Compound; Symmetry; System; Method; Remark; Result
gas-phase reaction Zr(SiMe3)Cl3 → ZrCl3 + SiMe3; -; -; PBE0-D3(BJ); -; "d_reactant(Zr-Si), leaving ligand 2.720 angstrom; overall Wiberg-Mayer bond order between the leaving ligand and the rest of the complex 0.87; relaxed force constant of the bond that breaks 111 N/m; atoms-in-molecules (AIM) charge on the leaving ligand in the reactant -0.15 e; electronic dissociation energy to frozen fragments 238 kJ mol⁻¹"
the reaction Si(CH3)3(OH)* → Si(CH3)3* + OH* on Mo(110); -; -; harmonic transition-state theory on RPBE//rev-vdW-DF2; -; "log10 k_fwd (s⁻¹) at 200 °C 0.5; log10 k_fwd (s⁻¹) at 300 °C 2.3; log10 k_fwd (s⁻¹) at 400 °C 3.5; log10 of the backward rate constant in site⁻¹ s⁻¹ at 300 °C and unit coverages 2.2; log10 of the reactive sticking coefficient at 300 °C -13.6"
atomic O coadsorbed with 6.0 preadsorbed Cl atoms per nm² on Rh(111); -; 1.01 nm² cell; RPBE//rev-vdW-DF2; the same calculation in rev-vdW-DF2 missed its lab check on clean surfaces; "formation energy w.r.t. H2O(g) + H2(g) 1.17 eV; ΔΔE_ads vs. clean surface (positive = weaker binding) 0.56 eV"
amorphous In-Ga-Zn-O (In:Ga:Zn = 3:1:1); -; O atom (bonded to 2 In and 2 Zn at 1.94 to 2.36 Å), defect-free, quenched sample 4; DFT-r2SCAN; "such values missed their lab check; a learned potential made the glass"; "¹⁷O quadrupole coupling constant (C_Q) -4.78 MHz; asymmetry parameter η of the electric field gradient tensor 0.50"
non-crystalline In-Zn oxide of metal composition In:Zn = 1:3; -; "In atom (bonded to 5 O; to 6 O without the defect; 2.66 Å from the defect) at an O vacancy holding two H (charge +2; as one H on metal and a hydroxyl; the missing O was bonded to 3 In and 1 Zn; nearest metals Zn at 2.1 Å, In at 2.1 Å, In at 2.2 Å, In at 2.7 Å and Zn at 2.8 Å)"; DFT-r2SCAN; "not checked against measurements; a learned potential made the glass; without the cell's charged background, about 0.2 eV higher per unit of positive charge; with the core hole its sign may differ"; "initial-state In 1s core-level binding energy shift relative to the In average in the defect-free film 0.10 eV; initial-state In 1s core-level binding energy shift relative to the same atom in the defect-free structure 0.04 eV"
hexagonal La-Au-Cd compound LaAuCd; P-62m; r2SCAN structure; r2SCAN + spin-orbit coupling + Boltzmann transport with a constant mean free path; not checked against measurements; "orbital MR (B ⊥ I, Bλ = 100 T nm, three-axis average) 1.8 %; orbital MR (B ⊥ I, Bλ = 1000 T nm, three-axis average) 52 %; longitudinal Lorentz-force magnetoresistance Δρ/ρ0 (three-axis mean, B × mean free path = 100 T nm) 0.82 %; longitudinal Lorentz-force magnetoresistance Δρ/ρ0 (three-axis mean, B × mean free path = 1000 T nm) 15 %"
amorphous Al2O3 with 7.2 OH per nm²; -; "reaction [C2F3O2]* + Mo(CO)6 → [C2F3O2]Mo(CO)5* + CO at a full inhibitor layer of CF3COOH (bound by CF3COOH + OH* → C2O2F3* + H2O; 3.6 per nm²), 1.11 nm² cell"; r2SCAN+rVV10; "not checked against measurements; one patch of a glass that a learned potential made; the separated products may be too high; the slab has a lower form"; ΔE_rxn (separated reactants → separated products) 0.67 eV
gas-phase reaction Cd(OiPr)2 → Cd(OH)(OiPr) + propene; -; -; transition-state theory on PBE0-D3(BJ); not checked against measurements; "log10 of the first-order rate coefficient at the high-pressure limit, in s⁻¹, at 200 °C -12.4; log10 of the first-order rate coefficient at the high-pressure limit, in s⁻¹, at 300 °C -7.7; log10 of the first-order rate coefficient at the high-pressure limit, in s⁻¹, at 400 °C -4.4"
(0001) surface of rhenium carrying 3.8 F per nm² on the terrace; -; etch step *ReF5 + *F → ReF6(g) (the Re is an adatom, and takes F from the terrace), 1.05 nm² cell; transition-state theory on r2SCAN+rVV10; "not checked against measurements; a higher saddle may lie on the way; the products lie above the transition state"; "log10 of the first-order rate constant k (s⁻¹) for crossing the barrier at 25 °C -10.9; log10 of the first-order rate constant k (s⁻¹) for crossing the barrier at 250 °C -0.8; log10 of the first-order rate constant k (s⁻¹) for crossing the barrier at 600 °C 4.6"
pre-reaction complex of the gas-phase addition MoOF4 + NH3 → Mo(NH2)(OH)F4; -; singlet; r2SCAN-D4//ωB97X-D3(BJ); not checked against measurements; enthalpy minus the summed enthalpies of the isolated reactants, all at 298 K -56.0 kJ mol⁻¹
additional tin atom in the amorphous Al2O3 matrix; -; charge +3, Fermi level at mid-gap, mean over cells' lowest sites; DFT-r2SCAN; "not checked against measurements; a learned potential made the glass"; "solution energy relative to bulk Sn 3.05 eV; solution energy referenced to the isolated Sn atom -0.08 eV"
single gas-phase pair of neutral La and Tl atoms; -; lowest electronic state found; scalar-relativistic r2SCAN; -; "highest occupied molecular orbital energy at a separation of 2.6 Å -3.19 eV; highest occupied molecular orbital energy at a separation of 2.8 Å -3.14 eV"
the gas-phase reaction TaBr4 → TaBr3 + Br; -; -; optB88-vdW//PBE0-D3(BJ); "not checked against measurements; a ground state's spin is unsure"; molar reaction enthalpy at 298 K 377.3 kJ mol⁻¹
low-k organosilicate glass (SiCOH) with a 2:3 CH3:Si ratio (Si27C18O45H54 supercell); -; reaction Si-O + HCl → Si-Cl + H-O of one molecule with one Si-O bond, lowest found in a search over such bonds; rev-vdW-DF2 on r2SCAN+rVV10 geometries; "barely checked against measurements; the glass is a bond-switching model; probably about 0.2 eV too low, to judge by coupled cluster on molecules"; ETS (vs. free gas + empty glass) 0.74 eV
SiMe3F adsorbed on bare NiSi(010), in the setting Pnma, whose b is the shortest axis; -; coverage 0.89 per nm², reacted: split into SiC3H9 (on Si) and F (on Si), 1 Si-F bond opened; vdW-DF2; "not checked against measurements; the thin slab distorts; the surface is metastable, as it has a lower form; other products may be lower"; E_ads for reactive adsorption from the gas phase (negative if exothermic) -0.88 eV
amorphous InGaZnO4; -; "O atom (neighbours Zn at 1.88 Å (which has 4 O), Zn at 2.02 Å (4 O), Zn at 2.02 Å (4 O), In at 2.30 Å (4 O); 2.54 Å from the defect) at an O vacancy holding two H (charge 0; as two H on metals; the missing O was bonded to 2 In, 1 Ga and 1 Zn; nearest metals In at 2.1 Å, Zn at 2.2 Å, Ga at 2.3 Å, In at 2.6 Å and Zn at 3.0 Å)"; DFT-r2SCAN; "not checked against measurements; a learned potential made the glass; with the core hole its sign may differ"; "initial-state O 1s core-level binding energy shift relative to the O average in the defect-free film -0.52 eV; initial-state O 1s core-level binding energy shift relative to the same atom in the defect-free structure -0.62 eV"
LiRhGa2; Fm-3m; -; TASK; not checked against measurements; product of bulk resistivity and electron mean free path, ρ₀λ, for constant mean free path 8.23 ×10⁻¹⁶ Ω m²
anatase TiO2 with 3 Ga for Ti and 3 Ta for Ti in 8 formula units; -; one quasi-random cell, stress-free; DFT (LDA); "the same calculation in r2SCAN+rVV10 missed its lab check; these methods wrongly put other TiO2 phases below rutile"; relative energy (rutile = 0) 71.0 meV per formula unit
hydrogen interstitial close to the amorphous SiO2/amorphous InGaZnO4 interface; -; 5.7 Å into the amorphous SiO2 from interface 1, bonded to 1 O at charge +1, bonded to 1 Si at charge -1; HISS; "one site in one model; one charge is only metastable; its depth differs with its charge; the same calculation in HSE06 missed its lab check"; trap energy ET − EV for the +1/0 transition, with respect to the a-InGaZnO4 valence band 5.26 eV
diamond cubic silicon; -; substitutional magnesium (MgSi), charge 0, spin 1, about C3v symmetry, nucleus: Mg with 4 Si at 2.49 to 2.61 Å, part of the defect, 2.58 Å from the atom with the most spin; PBEsol on HSE06 geometries; rough, as it's sensitive to the k-mesh; CQ(²⁵Mg) -9.64 MHz
dipolar dissociation (DD) channel e⁻ + BF2(OH) → F⁻ + [BF(OH)]⁺ + e⁻ (gas phase); -; -; CCSD(T)//ωB97X-D3(BJ); not checked against measurements; thermodynamic threshold energy at 0 K 11.55 eV
reaction CH4* → CH3* + H* on Al-terminated θ-CuAl2(001) precovered with 8.2 CH3 per nm²; -; 1.46 nm² cell; optB88-vdW//rev-vdW-DF2; "not checked against measurements; the surface itself rearranges; the layer rearranges into a higher form than its reference, and a lower one may exist"; reaction energy with each species adsorbed separately 1.07 eV
2H-aluminum nitride; -; yttrium-vacancy pair (YAl–VAl), net spin 3 μB at charge 0 and 2 μB at charge -1; DFT-r2SCAN; "the spin is unsure; such values missed their lab check"; "spectral width of the emission at T = 0 K (e⁻ capture, initial q = 0) 0.43 eV; emission FWHM at 0 K for hole capture in charge state -1 0.39 eV"
cleavage of the Si–Si bond in the Si cluster model Si(SiH3)2(OH)-SiH3 by aqueous HF2⁻; -; 3 further explicit waters, etchant at 1 mol/L, associative path; ωB97M-V/C-PCM//B3LYP-D4; "this method missed its lab check; rough, as its top isn't a saddle"; "effective activation Gibbs energy at 25 °C (maximum rise above the lowest preceding minimum, reactants included) 73.1 kJ mol⁻¹; log10(k_Eyring/s⁻¹) per bond at 25 °C with 1 mol/L etchant 0.0"
β-silicon nitride; P6_3/m; carbon at an interstitial site (C_i), charge +3, Cs symmetry, local vibrational mode: the 2nd highest of 3; DFT-r2SCAN; -; "harmonic vibrational frequency shift on substituting ¹³C for the defect's ¹²C -29.1 cm⁻¹; harmonic ¹⁴N → ¹⁵N isotope shift for an N atom 1.42 Å from the defect C atom -7.2 cm⁻¹"
gas-phase reaction Zr(iBu)(NMe2)3 → ZrH(NMe2)3 + Me2C=CH2; -; -; transition-state theory on CCSD(T)//PBE0-D3(BJ); not checked against measurements; "log10 of the first-order rate coefficient at the high-pressure limit, in s⁻¹, at 200 °C -0.8; log10 of the first-order rate coefficient at the high-pressure limit, in s⁻¹, at 300 °C 1.6; log10 of the first-order rate coefficient at the high-pressure limit, in s⁻¹, at 400 °C 3.4"
second intermediate in the aqueous cleavage of the Si-O bond of Si(OH)3-OH by acetic acid; -; "3 further explicit waters, etchant at 1 mol/L, associative path; at this point: adduct"; ωB97M-V/SMD//B3LYP-D4; -; "Si(central)–O(leaving) Wiberg index 0.43; IAO partial charge of the central Si 1.88 e; IAO atomic charge on the departing O atom -0.72 e"
Al(acac)I2* → Al(acac)I* + I* on the Al/Co-terminated CoAl(110) surface; -; acac: acetylacetonate; rev-vdW-DF2; "this method missed its lab check; an adsorbate has partly split; the barrier may be far too high, as the path may not begin at the reactant's lowest pose"; ETS − EIS, with the adsorbed reactant as initial state 1.00 eV
an isolated pair of neutral W and Hg atoms; -; lowest electronic state found, head-on collision, by centre-of-mass energy; scalar-relativistic r2SCAN; not checked against measurements; "closest-approach distance at 300 eV 1.019 angstrom; closest-approach distance at 1000 eV 0.778 angstrom; closest-approach distance at 3000 eV 0.588 angstrom"
rutile SnO2; P42/mnm; vacancy of Sn next to interstitial H, charge -3, atom: O with 2 Sn at 1.93 to 1.95 Å, 2.2 Å from the defect; HSE06 ΔSCF on r2SCAN geometries; such values missed their lab check; O 1s core-level shift relative to the perfect crystal -2.65 eV
gaseous AlH(NH3); -; name: amminehydridoaluminium; ωB97M-V//ωB97X-D3(BJ); -; cation energy change on optimisation from the neutral molecule's geometry -0.30 eV
bare (100) face of TiN; -; "surface Ti atom (bonded to 5 N, and to O of the adsorbate; 0.3 Å above the adsorbate-free surface's top heavy atom; one of 4 alike) beside intact adsorbed RuO4, coverage 0.86 per nm²"; RPBE ΔSCF on r2SCAN+rVV10 geometries; "its lab check passed, but had no case like this; partly dissociated, with a bond stretched by over 18%"; Ti 2p3/2 binding energy shift relative to the substrate peak 0.43 eV